Relaxed structures from a DFT study of interstitial H near the interface of Si3N4 on Si(111)

They can include metastable forms and reference structures, such as a clean host or a free molecule. Learned potentials proposed many of the starting structures, and made any amorphous part.

A periodic cell (H51N166Si344, charge -1), relaxed in HSE06:
561
Lattice="11.5491 13.3358 0 -11.5491 13.3358 0 -0.9832 0.6514 26.3475" pbc="T T T"
Si 1.633 3.388 0.473
Si -4.103 6.493 0.455
Si -0.384 6.671 0.465
Si 3.629 6.917 0.541
Si 1.613 16.724 0.499
Si -4.116 19.834 0.46
Si -0.402 20.02 0.469
Si 3.616 20.258 0.569
Si -5.851 10.202 0.718
Si 1.777 10.175 0.66
Si 5.684 10.199 0.717
Si -0.322 13.648 0.733
Si 11.229 13.657 0.73
Si -6.269 16.939 0.708
Si 5.289 16.935 0.708
Si 1.784 23.52 0.655
Si -8.053 13.527 0.773
Si 3.492 13.523 0.776
Si -2.211 10.23 0.934
Si -2.227 23.572 0.93
Si -2.194 3.388 0.988
Si -2.201 16.721 0.997
Si 1.675 5.676 1.114
Si -4.057 13.521 1.152
Si 7.49 13.519 1.15
Si 1.647 19.024 1.187
Si -0.222 8.984 1.292
Si -0.229 22.335 1.262
Si -4.062 8.847 1.393
Si 7.479 8.849 1.394
Si -7.859 9.102 1.452
Si 3.684 9.092 1.454
Si -9.969 12.4 1.492
Si -6.079 12.403 1.548
Si 1.579 12.394 1.496
Si 5.47 12.401 1.55
Si -6.101 19.099 1.536
Si 5.452 19.099 1.526
Si -2.202 5.662 1.589
Si -8.058 15.721 1.578
Si 3.493 15.722 1.57
Si -4.283 15.815 1.609
Si 7.274 15.814 1.606
Si -2.216 19.001 1.593
Si -0.208 2.424 1.711
Si -0.22 15.748 1.718
Si -2.112 12.42 1.804
Si 9.439 12.426 1.799
H 0.031 6.656 2.952
Si 1.373 5.876 3.524
Si -0.212 9.027 3.728
Si 1.667 19.031 3.669
Si -0.22 22.355 3.718
Si -4.088 8.983 3.796
Si 7.45 8.978 3.796
Si -7.907 9.059 3.814
Si 3.658 9.074 3.819
Si -2.199 5.711 3.925
Si -9.913 12.405 3.865
Si -6.062 12.424 3.89
Si 1.628 12.403 3.87
Si 5.49 12.422 3.891
Si 3.558 15.732 3.916
Si -7.998 15.785 3.927
Si -4.17 15.771 3.947
Si 7.392 15.768 3.945
Si -6.084 19.07 3.904
Si -2.204 19.051 3.933
Si 5.506 19.088 3.891
Si -0.243 2.372 4.024
Si -0.245 15.725 4.028
Si -2.122 12.408 4.086
Si 9.423 12.389 4.081
Si 1.699 21.247 4.534
Si 3.438 4.704 4.591
Si -2.133 7.949 4.613
Si 1.717 7.964 4.564
Si 7.423 11.246 4.598
Si -7.972 11.278 4.608
Si -4.123 11.256 4.595
Si 3.58 11.288 4.61
Si 3.565 17.963 4.633
Si -2.144 21.289 4.618
Si -0.264 4.606 4.675
Si 5.531 7.948 4.673
Si -6.018 7.961 4.674
Si -0.222 11.222 4.691
Si -9.864 14.604 4.736
Si -6.08 14.646 4.7
Si 1.673 14.6 4.744
Si 5.494 14.636 4.707
Si 9.333 14.638 4.743
Si -2.225 14.656 4.747
Si -4.151 17.98 4.706
Si -0.234 17.973 4.652
Si 7.414 17.976 4.711
Si -0.211 24.552 4.682
Si 1.707 7.92 6.945
Si 1.694 21.25 6.929
Si -0.255 4.601 7.03
Si -2.166 7.944 6.977
Si -6.031 7.96 7.027
Si 5.511 7.957 7.027
Si -7.957 11.281 6.953
Si -4.135 11.283 6.97
Si -0.233 11.282 7.028
Si 3.589 11.28 6.955
Si 7.41 11.281 6.973
Si -7.958 17.94 6.976
Si -0.258 17.949 7.019
Si 3.587 17.942 7.021
Si -2.171 21.28 6.983
Si -0.234 24.612 7.022
Si -4.109 4.62 7.054
Si -9.871 14.618 7.083
Si -6.04 14.636 7.052
Si -2.213 14.627 7.096
Si 1.677 14.614 7.09
Si 5.512 14.63 7.058
Si 9.338 14.624 7.093
Si -4.115 17.956 7.051
Si -2.194 10.179 7.708
Si 1.689 10.152 7.727
Si -2.196 23.515 7.709
Si 1.692 23.484 7.715
Si 1.67 3.522 7.847
Si -4.107 6.846 7.789
Si -0.228 6.829 7.752
Si 3.609 6.799 7.801
Si -6.049 10.192 7.795
Si 5.498 10.188 7.797
Si -11.808 13.52 7.837
Si -7.939 13.479 7.794
Si -0.263 13.521 7.845
Si 3.611 13.476 7.798
Si -4.114 20.181 7.789
Si -0.234 20.168 7.758
Si 3.607 20.151 7.8
Si -2.191 3.503 7.87
Si -4.146 13.496 7.86
Si 7.408 13.493 7.863
Si -2.195 16.843 7.862
Si -6.031 16.86 7.859
Si 1.654 16.853 7.85
Si 5.532 16.854 7.863
Si -2.2 10.182 10.031
Si 1.687 10.186 10.047
Si -2.201 23.518 10.032
Si 1.687 23.517 10.039
Si -4.132 6.831 10.138
Si -0.231 6.819 10.1
Si -7.921 13.468 10.127
Si 3.628 13.468 10.132
Si -4.135 20.167 10.138
Si -0.234 20.156 10.105
Si -2.207 3.477 10.245
Si 1.648 3.52 10.223
Si 3.627 6.784 10.168
Si -6.054 10.191 10.16
Si 5.492 10.19 10.161
Si -11.805 13.555 10.209
Si -0.257 13.557 10.215
Si -5.98 16.848 10.244
Si -2.206 16.816 10.241
Si 5.565 16.849 10.249
Si 1.643 16.858 10.228
Si 3.625 20.124 10.17
Si -4.151 13.487 10.255
Si 7.398 13.485 10.258
Si -0.253 9.079 10.712
Si -0.254 22.416 10.713
Si -7.991 9.028 10.835
Si 3.557 9.024 10.835
Si -4.103 9.068 10.835
Si -7.936 15.699 10.835
Si 3.609 15.699 10.836
Si -4.105 22.403 10.835
Si -2.191 5.74 10.869
Si -9.856 12.398 10.873
Si -2.177 12.37 10.88
Si 1.692 12.4 10.88
Si 9.374 12.37 10.88
Si -2.194 19.077 10.87
Si 1.684 5.756 11.009
Si 1.683 19.094 11.011
Si -0.276 2.445 11.119
Si -6.077 12.366 11.108
Si 5.472 12.364 11.11
Si -0.28 15.783 11.123
Si -5.999 19.061 11.109
Si 5.551 19.064 11.107
Si -4.104 15.686 11.164
Si 7.444 15.685 11.165
Si -0.287 9.082 13
Si -0.287 22.419 13.001
Si 3.468 9.048 13.148
Si -7.943 15.694 13.132
Si 3.603 15.694 13.134
Si 3.468 22.384 13.149
Si -2.197 5.803 13.189
Si -4.157 9.084 13.153
Si -2.174 12.347 13.203
Si 9.376 12.346 13.203
Si -9.882 12.455 13.21
Si 1.666 12.457 13.215
Si -2.198 19.14 13.19
Si -4.158 22.42 13.153
Si 1.77 5.807 13.399
Si 1.77 19.143 13.401
Si -6.154 12.324 13.546
Si 5.395 12.324 13.547
Si -0.299 2.57 13.558
Si -4.08 15.642 13.639
Si 7.467 15.642 13.64
Si -0.301 15.908 13.56
Si -5.954 19.074 13.554
Si 5.595 19.074 13.553
Si -2.19 8.045 13.874
Si -0.204 11.256 13.887
Si -2.19 21.382 13.874
Si -0.203 24.593 13.887
Si -6.119 8.096 13.997
Si 5.429 8.096 13.998
Si -4.105 11.251 14.011
Si 7.445 11.251 14.011
Si -9.879 14.706 14.03
Si 1.668 14.707 14.034
Si 1.521 8.066 14.072
Si -7.905 17.821 14.09
Si 3.644 17.822 14.091
Si 1.521 21.402 14.072
Si -0.257 5.035 14.206
Si -8.163 11.124 14.171
Si 3.385 11.124 14.171
Si -0.258 18.371 14.206
Si -3.913 4.653 14.338
Si -2.018 14.4 14.297
Si 9.531 14.4 14.296
Si -6.227 14.555 14.339
Si 5.32 14.555 14.34
Si -3.914 17.989 14.339
H -3.924 11.057 15.482
H 7.627 11.057 15.481
N -1.878 8.218 15.592
N -6.167 8.708 15.618
N 5.385 8.712 15.616
N 0.144 11.224 15.625
N -1.878 21.555 15.593
N 0.144 24.56 15.625
N -9.582 14.786 15.737
N 1.963 14.791 15.74
N -8.01 17.217 15.693
N 3.539 17.219 15.694
N -0.55 5.872 15.819
N 1.029 8.434 15.792
N -8.552 10.455 15.812
N 2.997 10.455 15.812
H -4.435 15.467 15.802
H 7.108 15.468 15.801
N -0.551 19.208 15.819
N 1.029 21.77 15.792
N -1.708 13.581 15.858
N 9.84 13.58 15.857
N -3.452 4.793 16.031
H -2.185 9.111 15.963
N -3.452 18.13 16.033
H -2.184 22.449 15.963
N -6.759 14.574 16.069
N 4.787 14.574 16.069
H -5.404 8.379 16.204
H 6.148 8.385 16.202
Si -0.43 7.616 16.309
Si 1.324 10.108 16.317
Si -8.197 15.58 16.308
Si 3.35 15.582 16.31
Si -0.43 20.953 16.309
Si 1.324 23.444 16.317
H -10.012 14.123 16.384
H 1.535 14.126 16.387
Si -1.832 5.008 16.643
Si -7.249 9.576 16.627
Si 4.301 9.577 16.625
Si -1.833 18.344 16.643
H -0.289 3.189 16.681
Si -0.588 12.396 16.661
H -0.29 16.525 16.681
Si -0.588 25.731 16.661
N -4.376 15.571 16.813
N 7.17 15.571 16.811
N -1.262 3.394 16.869
N -1.262 16.73 16.869
Si -2.786 13.366 17.201
Si 8.762 13.365 17.2
N -4.506 13.01 17.273
N 7.042 13.01 17.273
Si -4.433 17.266 17.262
Si 7.116 17.266 17.261
Si -7.511 17.725 17.282
Si 4.038 17.727 17.283
Si -5.6 14.486 17.378
Si 5.947 14.487 17.379
H 3.24 7.627 17.511
H -3.363 7.895 17.537
N -5.906 17.937 17.507
N 5.643 17.938 17.507
H 3.238 20.963 17.513
H -3.363 21.23 17.537
H -8.033 12.419 17.576
H 3.515 12.419 17.574
H 2.011 5.43 17.671
N -6.329 10.571 17.681
N 5.22 10.572 17.68
N -1.883 11.911 17.667
N -10.902 13.052 17.731
N 0.647 13.053 17.73
H 2.012 18.769 17.673
N -1.883 25.245 17.667
N 3.668 8.505 17.789
N 3.666 21.842 17.791
N -8.281 16.208 17.891
N 3.267 16.211 17.892
N 2.949 5.527 18.039
N -0.707 8.16 18.04
N 0.992 10.402 18.018
Si -4.934 11.504 18.041
Si 6.614 11.505 18.042
N 2.95 18.865 18.041
N -0.707 21.495 18.042
N 0.992 23.736 18.019
N -1.983 5.818 18.156
H -11.25 13.879 18.21
H 0.298 13.879 18.209
N -1.982 19.154 18.157
Si -1.898 2.712 18.296
Si -1.898 16.05 18.296
Si -2.273 7.445 18.394
N -2.158 14.375 18.438
N 9.389 14.374 18.437
Si -2.274 20.78 18.395
N -3.697 10.361 18.531
N 7.851 10.361 18.532
N -8.33 12.152 18.508
N 3.219 12.153 18.506
N -3.368 3.611 18.643
N -3.368 16.948 18.645
Si -9.995 11.933 18.709
Si 1.554 11.934 18.708
H -1.524 5.371 18.939
H -1.513 18.709 18.936
Si 0.088 9.341 19.035
N -6.412 14.766 19.016
N 5.135 14.767 19.016
Si 0.088 22.676 19.037
Si -2.305 11.215 19.14
Si -2.306 24.551 19.14
H 0.144 3.518 19.176
Si -7.096 11.154 19.179
Si 4.452 11.155 19.177
H 0.147 16.854 19.173
Si -7.108 8.382 19.3
Si 4.442 8.382 19.298
N -0.594 2.883 19.445
N -5.417 8.111 19.374
N -0.595 16.224 19.445
N -5.416 21.448 19.376
N -5.662 12.063 19.484
N 5.886 12.064 19.484
H -4.216 14.417 19.541
H 7.33 14.413 19.537
Si -7.777 15.891 19.453
Si 3.77 15.893 19.454
Si 3.086 5.576 19.749
Si -4.201 9.251 19.677
Si -4.201 22.588 19.679
Si 3.086 18.912 19.751
Si -2.859 14.002 19.945
Si 8.687 14.002 19.943
H -9.904 15.086 19.922
H 1.646 15.077 19.927
N -3.07 7.78 19.993
N -1.202 10.157 20.003
N -3.07 21.116 19.994
N -1.203 23.491 20.005
N 3.711 7.126 20.145
N 3.71 20.463 20.15
Si -3.752 4.172 20.177
Si -5.963 13.58 20.17
Si 5.584 13.581 20.17
Si -3.753 17.509 20.179
N -4.933 5.412 20.295
N 1.185 8.999 20.347
N -7.422 9.813 20.265
N 4.128 9.813 20.262
N -2.956 12.327 20.315
N 8.592 12.326 20.314
N -7.476 17.496 20.272
N 4.073 17.497 20.273
N -4.934 18.749 20.296
N -10.039 11.961 20.442
N 1.51 11.963 20.441
N 1.185 22.334 20.351
N 1.536 6.104 20.538
Si -4.713 7.013 20.474
N -9.096 15.313 20.495
N 2.45 15.32 20.499
N 1.535 19.44 20.541
Si -4.714 20.349 20.476
Si 2.206 7.688 20.826
H -2.467 7.888 20.814
Si 2.206 21.023 20.832
H -2.465 21.222 20.814
N -2.258 4.52 20.933
N -2.26 17.857 20.938
Si -1.174 3.15 21.019
Si -1.174 16.489 21.018
N -4.345 9.932 21.212
N 7.206 9.932 21.215
N -2.377 15.149 21.158
N 9.169 15.147 21.155
N -4.772 16.571 21.233
N 6.777 16.57 21.231
Si -6.035 17.748 21.227
Si 5.515 17.748 21.226
N -7.172 12.952 21.264
N 4.374 12.957 21.264
Si 1.364 10.482 21.369
Si 1.363 23.818 21.37
Si -8.776 12.509 21.616
Si 2.77 12.512 21.616
N -4.975 13.988 21.565
N 6.574 13.986 21.564
Si -3.805 11.542 21.711
Si 7.741 11.545 21.711
N 0.345 3.91 21.788
Si -1.332 10.098 21.782
N 0.338 17.249 21.793
Si -1.335 23.435 21.784
Si 0.674 5.57 21.909
Si 0.669 18.908 21.909
Si -7.78 9.647 22.032
Si 3.769 9.649 22.028
Si -3.935 15.294 21.974
Si 7.613 15.293 21.973
N -5.014 7.351 22.144
N -5.013 20.688 22.148
Si -9.465 15.292 22.208
Si 2.084 15.299 22.212
N -8.807 10.933 22.333
N 2.744 10.936 22.331
N 2.726 8.267 22.368
N 2.724 21.599 22.378
Si -2.111 5.035 22.523
N -0.831 6.201 22.524
Si -4.944 8.974 22.542
N 0.152 10.435 22.516
Si -2.113 18.372 22.528
N -0.835 19.541 22.528
Si -4.944 22.311 22.544
N 0.15 23.77 22.517
N -2.425 11.161 22.596
Si -6.055 13.136 22.57
Si 5.492 13.139 22.57
N -2.427 24.5 22.598
N -1.933 8.694 22.746
N -9.11 13.675 22.767
N 2.433 13.679 22.768
N -1.936 22.032 22.756
N -6.351 18.318 22.872
N 5.197 18.318 22.872
N -5.013 11.888 23
N 6.533 11.889 23
H 2.616 5.489 23.109
N -6.467 9.552 23.06
N 5.081 9.553 23.059
H 2.605 18.82 23.119
N -10.943 15.243 23.179
N 0.611 15.259 23.194
N -3.484 5.505 23.317
N 1.697 5.889 23.283
N -8.209 16.026 23.252
N 3.341 16.029 23.255
N -3.482 18.847 23.326
N 1.687 19.223 23.288
N -1.594 3.595 23.382
Si -5.08 6.107 23.39
N -1.595 16.94 23.397
Si -5.082 19.445 23.395
Si 0.105 3.511 23.482
Si 0.104 16.86 23.494
Si -1.064 7.473 23.651
N -3.732 15.237 23.67
N 7.815 15.234 23.669
Si -1.065 20.811 23.656
Si 1.98 7.548 23.769
Si -2.64 9.913 23.783
Si 1.972 20.881 23.778
Si -2.643 23.256 23.787
N -6.577 13.905 24.012
N 4.969 13.907 24.011
Si -8.243 14.411 24.03
Si 3.304 14.413 24.031
Si -7.147 17.186 24.006
Si 4.405 17.187 24.007
N 0.43 8.206 24.123
N -4.259 9.531 24.071
Si -5.598 10.653 24.067
Si 5.947 10.655 24.068
N 0.425 21.545 24.134
N -4.261 22.87 24.075
Si 0.188 9.939 24.176
Si 0.187 23.28 24.176
Si -2.416 2.665 24.583
Si -5.185 14.859 24.564
Si 6.364 14.859 24.563
Si -2.418 16.003 24.59
H 3.905 8.043 24.934
N -1.38 10.146 24.902
Si -10.954 15.038 24.891
Si 0.596 15.05 24.904
N -5.942 16.315 24.878
N 5.61 16.317 24.879
N -1.38 23.497 24.906
Si -3.183 5.705 25
H -9.531 11.197 24.964
H 2.021 11.18 24.974
Si -3.188 19.038 25.009
H 3.899 21.317 24.967
N 0.64 3.475 25.146
N -4.809 6.446 25.148
N -1.868 6.879 25.119
N 2.987 7.671 25.149
N -1.861 20.21 25.134
H -6.59 12.248 25.221
H 4.958 12.249 25.224
N 0.635 16.828 25.165
H -5.265 16.989 25.229
H 6.293 16.99 25.222
N -4.807 19.785 25.155
N 2.962 20.987 25.173
N -1.191 1.466 25.347
N 1.124 10.823 25.271
H -1.422 11.056 25.341
H -8.157 18.907 25.319
H 3.385 18.903 25.324
N 1.127 24.165 25.267
H -1.42 24.419 25.32
N -6.475 11.247 25.381
N 5.069 11.248 25.381
N -9.381 14.323 25.381
N 2.168 14.331 25.386
N -1.189 14.809 25.354
N -7.66 18.029 25.392
N 3.888 18.027 25.395
N -2.994 4.035 25.586
H -3.873 13.326 25.614
H 7.674 13.325 25.612
N -2.998 17.371 25.595
H -3.394 11.269 25.843
H 8.149 11.27 25.839
N -4.471 14.101 25.868
N 7.073 14.096 25.866
